Compound, Space group, System, Functional, Remark, Result
β-Si3N4, P63/m, "interstitial O, in the lowest form on its migration path", PBEsol, not checked against measurements, relaxation volume (charge 0) 2.5 Å³
a 5-layer stack of WSe2 in AbA CaC BcB CaC AcA stacking, -, "sites lettered from the bottom, anions in capitals", r²SCAN+rVV10, not checked against measurements, interlayer binding energy (per interface) 22.04 meV/Å²; electrostatic potential step (vacuum above minus below) 48.0 mV; out-of-plane 2D polarization (positive upward) 0.425 pC/m
excess carbon atom in a-TaN, -, "ensemble average over cells, no zero-point contribution", RPBE on rescaled r²SCAN geometries, "not checked against measurements; a most stable site has a host atom moved to another place, and a lower one may have been missed; a learned potential made the glass", "solution energy at the most stable site (per atom, from diamond) -0.44 eV"
a-In-Zn-O (cation ratio In:Zn = 1:2), -, "In atom (bonded to 5 O and 1 H; to 6 O without the defect; 2.05 Å from the defect) at an O vacancy holding one H (charge +1; as H on metal; the missing O was bonded to 3 In and 1 Zn; nearest metals Zn at 2.1 Å, In at 2.1 Å, In at 2.6 Å, In at 3.1 Å and In at 3.2 Å)", r2SCAN, "not checked against measurements; a learned potential made the glass; without the cell's charged background, about 0.2 eV higher per unit of positive charge; with the core hole its sign may differ", initial-state In 1s binding-energy shift (relative to its element's mean in the defect-free film) 0.06 eV; initial-state In 1s binding-energy shift (relative to the same atom without the defect) 0.36 eV
"W/TaN/W sandwich with bcc (110) metal and a 7-plane, N-terminated B1 TaN(111) interlayer", -, "layers given from bottom to top, coincidence supercell of 6:5:6 surface cells, strain ≤ 1.3%, close-packed directions rotated by 19° then 19° from one crystal to the next", r2SCAN, this method missed its lab check; an idealized interface; a lower structure may exist, work of adhesion (between the TaN and the upper W) 2.52 J/m²
Ti(NMe2)4 adsorbed on bare amorphous InGaZnO4, -, "undissociated, 0.86 molecules/nm²", r²SCAN+rVV10, "one small patch, and a learned potential made the glass; at best metastable, as a reacted form is lower in r2SCAN+rVV10", shortest bond from adsorbate N to surface Zn 2.03 Å; shortest bond from adsorbate Ti to surface O 2.00 Å; shortest bond from adsorbate N to surface Ga 1.97 Å; largest change in Ti-N bond length on adsorption 0.286 Å; largest change in C-N bond length on adsorption 0.035 Å; largest change in C-H bond length on adsorption -0.013 Å
clean RuAl(110), -, "surface Ru atom (bonded to H, 6 Al and 4 Ru, and to Si of the adsorbate; 0.1 Å above the adsorbate-free surface's top heavy atom) beside reacted SiHMe3 (split into C2H6Si (on Ru), H (on Ru) and CH3 (on Ru)), adsorption density 1.00 nm⁻²", PBEsol ΔSCF on r²SCAN+rVV10 geometries, "its lab check passed, but had no case like this; its calibration, in a metal, may not carry over; other products may be lower", "core-level Ru 3d5/2 binding energy (from the Fermi level, calibrated to one measured line) 279.02 eV"
TiSi2, Fddd, "Sn on Si's site, with a the shortest axis and c the longest", r²SCAN + defect scattering theory, not checked against measurements, residual resistivity in the dilute limit (averaged over directions) 2.07 μΩ cm per at.%; residual resistivity in the dilute limit (along a) 1.92 μΩ cm per at.%; residual resistivity in the dilute limit (along b) 1.86 μΩ cm per at.%; residual resistivity in the dilute limit (along c) 2.41 μΩ cm per at.%
gas-phase dissociative electron attachment e⁻ + SiMe3Br → SiMe3⁻ + Br, -, -, r²SCAN-D4//ωB97X-D3(BJ), not checked against measurements, thermochemical threshold energy at 0 K 3.57 eV
monoclinic HfO₂, -, "Hfᵢ, charge +3, spin 1/2, about C1 symmetry, nucleus: O with 4 Hf at 2.03 to 2.29 Å, 4.29 Å from the atom with the most spin", r²SCAN on HSE06 geometries, in a test radical the isotropic part was over 25% off the all-electron value, isotropic ¹⁷O hyperfine coupling a -3.12 MHz; axial ¹⁷O hyperfine coupling b (A∥ = a + 2b) -3.29 MHz
tetragonal YC2, I4/mmm, -, PBEsol + Boltzmann transport with electron-phonon scattering, the same calculation in r2SCAN missed its lab check, "phonon-limited resistivity at 295 K (along a) 15.3 μΩ cm; phonon-limited resistivity at 295 K (along c) 9.07 μΩ cm; phonon-limited resistivity at 295 K (from the conductivity's mean over directions) 12.5 μΩ cm; electron mean free path at 295 K, as ρλ over the phonon-limited resistivity 8.04 nm"
single N-for-Si substitution in the terminating Ni/Si plane of NiSi(111), -, "lattice parameters b < a < c, N moves off the lattice site on relaxation", RPBE on rescaled rev-vdW-DF2 geometries, the same calculation in rev-vdW-DF2 missed its lab check on pure metals, "substitution energy (N taken from gaseous NH3 minus 3/2 H2, Si returned to solid Si) 1.57 eV; segregation energy (from the like site 4.9 Å deep, negative if this site is favored) -2.53 eV"
"In-Ga-Zn oxide (amorphous, 2:1:1 metal atomic ratio)", -, "O atom (bonded to 1 In and 2 Ga at 1.85 to 2.15 Å), non-defective cell, melt-quench realization 5", LAK on r²SCAN geometries, such values missed their lab check; a learned potential made the glass, quadrupole coupling C_Q of ¹⁷O 5.67 MHz
NH₃-mediated Si–O bond scission in the SiO₂ model cluster Si(OSiH₃)₂F-OSiH₃ in water, -, "1 M etchant, 3 more waters treated explicitly, associative channel", ωB97M-V/C-PCM//B3LYP-D4, this method missed its lab check, "Gibbs energy barrier at 25 °C (largest rise from the reactants or any minimum reached first) 86.0 kJ/mol; log10 of the Eyring rate per bond in s⁻¹ (25 °C, 1 mol/L of etchant) -2.3"
amorphous SiO2 with 4.1 OH per nm², -, "reaction O-H* + SiMe3Cl → O-SiMe3* + HCl (first ligand exchange), 1.45 nm² cell", transition-state theory on ωB97M-V//r²SCAN+rVV10, r2SCAN+rVV10 missed its lab check on barriers; one patch of a glass that a learned potential made; the reference surface relaxed to a lower form, "log10 of the rate constant of crossing the barrier in s⁻¹ (from the adsorbed state, 300 °C) -0.1; log10 of the rate constant of crossing the barrier in s⁻¹ (from the adsorbed state, 400 °C) 1.6"
ZnZr₂, I4/mmm, crystal structure from r2SCAN, HSE06, the lattice has imaginary phonons at 295 K in one or more functionals, mean Fermi velocity 4.98 ×10⁵ m/s
amorphous SiO₂ network averaging 1/6 OH group per Si atom (model stoichiometry Si₃₆O₇₅H₆), -, "reaction Si-O + NH3 → Si-NH2 + H-O of one molecule with one Si-O bond, single typical site, bond length 1.62 Å, target Si coordination: 4 O, leaving O coordination: 2 Si, bond angle at O: 137°, evaluated for the reaction product", r²SCAN+rVV10, the glass is a bond-switching model, Bader charge of the attacked Si 3.24 e; Bader charge of the leaving O -1.47 e; Bader charge of the molecule's N -1.61 e; Bader charge of the transferred H 0.64 e
the aqueous equilibrium [Sc(H2O)7]³⁺ + SO4²⁻ ⇌ [Sc(SO4)(H2O)5]⁺ + 2 H2O, -, "ligand, in any protonation state: sulfate", PBE0-D3(BJ)/SMD//B3LYP-D4 with no outer waters, the same calculation in ωB97M-V/SMD missed its lab check; the method's mean absolute error on like measurements is 8.8 log units, log10 of the binding constant at 25 °C 19.2
transfer of CH₃ from adsorbed Si(CH₃)₃(OC(CH₃)(CHC(CH₃)(O))) to the Mo(110) surface to leave adsorbed Si(CH₃)₂(OC(CH₃)(CHC(CH₃)(O))), -, -, RPBE//rev-vdW-DF2, "it probably has a faster way to split; only an estimate, as no saddle converged", activation barrier from the adsorbed reactant 0.43 eV; energy of the transition state relative to the gas-phase reactant -0.29 eV
"one Pd atom on free-standing pristine monolayer 1H-WSe2, at 4% biaxial tension", -, -, rev-vdW-DF2 on r²SCAN+rVV10 geometries, not checked against measurements, barrier to pass through the sheet from where it lands 2.22 eV
"In-Ga-Zn oxide (amorphous, 3:1:2 metal atomic ratio)", -, "O atom (bonded to 2 In and 2 Zn; 2.81 Å from the defect) at an O vacancy holding two H (charge 0; as two H on metals; the missing O was bonded to 1 In, 1 Ga and 2 Zn; nearest metals Zn at 1.9 Å, Ga at 1.9 Å, Zn at 2.2 Å, In at 2.8 Å and Ga at 3.4 Å)", LAK on r²SCAN geometries, such values missed their lab check; a learned potential made the glass, quadrupole coupling C_Q of ¹⁷O -1.03 MHz
CaNi2Ge2, I4/mmm, -, RPBE, not checked against measurements, Fermi surface area summed over both spins 30.3 Å⁻²; mean Fermi velocity 5.36 ×10⁵ m/s; density of states at the Fermi level 0.639 states/(eV atom)
Cu, Fm3̄m, "isolated 0.62 nm thick (111) slab, slab of 3 atomic layers, ordered F adlayer (9 atoms/nm²) on the top surface", r2SCAN, this method missed its lab check on elements' work functions, work function (mean of the top and bottom faces) 5.77 eV
amorphous In-Ga-Zn oxide (In:Ga:Zn = 10:1:1), -, "O atom (bonded to 4 In; 3.81 Å from the defect) at an O vacancy holding one H (charge +1; as H on metal; the missing O was bonded to 4 In; nearest metals In at 2.1 Å, In at 2.2 Å, In at 2.3 Å, In at 2.6 Å and In at 3.5 Å)", r2SCAN, "not checked against measurements; a learned potential made the glass; without the cell's charged background, about 0.2 eV higher per unit of positive charge; with the core hole its sign may differ", initial-state O 1s binding-energy shift (relative to its element's mean in the defect-free film) 0.20 eV; initial-state O 1s binding-energy shift (relative to the same atom without the defect) -0.54 eV
Cl-terminated Si(110), -, "reaction AsH3(g) + Cl* → AsH2* + HCl(g) (exchange with a surface group; the two bonds swap partners) at a surface Si atom, cell area 1.25 nm²", transition-state theory on HSE06-D3(BJ)//r²SCAN+rVV10 with a CCSD(T) cluster correction, not checked against measurements; includes the strain of a crowded layer, "log10 of the rate of crossing the barrier in s⁻¹ (from the gas at 1 Torr, per free site, 400 °C) -22.4; log10 of the rate of crossing the barrier in s⁻¹ (from the gas at 1 Torr, per free site, 600 °C) -16.8; log10 of the rate of crossing the barrier in s⁻¹ (from the gas at 1 Torr, per free site, 800 °C) -13.3; log10 of the rate of crossing the barrier in s⁻¹ (from the gas at 1 Torr, per free site, 1000 °C) -10.9"
ordered Hf₀.₅Zr₀.₅O₂, P2₁, "As_O, chemically ordered alloy, host site 2a with 2 Zr/1 Hf/1 O coordination, d_avg = 2.21 Å", r2SCAN, -, Bader charge of the As atom (defect charge +7) 2.86 e; Bader charge of the As atom (defect charge +5) 1.71 e; Bader charge of the As atom (defect charge +3) 0.56 e; Bader charge of the As atom (defect charge +1) -0.33 e; Bader charge of the As atom (defect charge 0) -0.83 e; Bader charge of the As atom (defect charge -1) -1.22 e
Cr single atom + 21.8° 5/7 tilt GB (N-N bonds) in free-standing h-BN monolayer, -, -, rev-vdW-DF2 on r²SCAN+rVV10 geometries, the same calculation in r2SCAN+rVV10 missed its lab check, "binding energy (at its deepest site, against the free atom, positive if bound) 1.90 eV; energy relative to the free atom (at the transition state for passing through) 0.79 eV; energy relative to an adatom on the pristine sheet (at its deepest site) -1.65 eV; energy relative to an adatom on the pristine sheet (at the transition state for passing through) 1.03 eV"
amorphous In-Ga-Zn oxide (In:Ga:Zn = 1:1:4), -, "O atom (bonded to 4 Zn; 2.98 Å from the defect) at an O vacancy holding one H (charge -1; as H on metal; the missing O was bonded to 1 In, 1 Ga and 2 Zn; nearest metals Zn at 1.6 Å, In at 1.6 Å, Zn at 2.1 Å, Zn at 2.4 Å and Ga at 2.9 Å)", LAK on r²SCAN geometries, "such values missed their lab check; a learned potential made the glass; it may ionize in a larger cell; metals trap two of the electrons, and in HSE06 such forms are almost never as stable as charge +1", quadrupole coupling C_Q of ¹⁷O -2.38 MHz
reaction Si2H6* + Cl* → SiH3SiH2* + HCl* on Si-terminated ZrSi2(021) (axes c < a < b), -, -, harmonic transition-state theory on rev-vdW-DF2, this method missed its lab check on barriers; a pose with a barely broken bond is lower, "log10 of the forward rate constant in s⁻¹ (200 °C, per site at unit coverages) -2.5; log10 of the forward rate constant in s⁻¹ (300 °C, per site at unit coverages) 0.3; log10 of the forward rate constant in s⁻¹ (400 °C, per site at unit coverages) 2.2"
RhSi, Pnma, "randomly located oxygen interstitial defects (O_i), concentration of 3.0 per 100 host sites", LDA on PBEsol geometries, many defects may have changed form on relaxing, density of states at the Fermi level 0.33 states/(eV atom)
Σ7 (321)[-111] symmetric tilt grain boundary in L12 Al3Sc, -, -, r²SCAN + Landauer transport, this method missed its lab check on pure metals' clean boundaries, specific resistance 1.87 fΩ m²; mean electron reflection probability 51.4 %; Landauer conductance per area 0.2749 ×10¹⁵ S/m²
bare TiN(100), -, "reaction [C4H9S]* + TiCl4 → Cl* + [C4H9S]TiCl3* at a full inhibitor layer of butanethiol (bound by BuSH → C4H9S* + ½ H2; 5.6 per nm²), 1.78 nm² cell", optB88-vdW//r²SCAN+rVV10, "not checked against measurements; a higher saddle may lie on the way; from a constrained structure, not a true saddle; the reference layer relaxed to a lower form; the top may be a constrained point on the way into the layer", transition-state energy (relative to the separated reactants) 2.30 eV